{"formula": "perfect crystal of fcc Cu", "case": "uniaxial tensile strain perpendicular to (320) at 0 K, no Poisson contraction or shear, minimal cell precluding slip, positive in tension", "xc": "RPBE", "normal stress under 18% tensile strain [GPa]": 15.1, "normal stress under 21% tensile strain [GPa]": 15.8, "normal stress under 24% tensile strain [GPa]": 16.3, "normal stress under 27% tensile strain [GPa]": 16.5, "normal stress under 30% tensile strain [GPa]": 16.7, "normal stress under 33% tensile strain [GPa]": 16.7}